Calculated properties

## tetragonal Sr₂GaNbO₆ (I4/m)
r2SCAN results
calculated band gap volume deformation potential: -3.36 eV
pressure derivative of the band gap: 19.0 meV per GPa
calculated change in the minimum direct gap per unit volumetric strain: -3.36 eV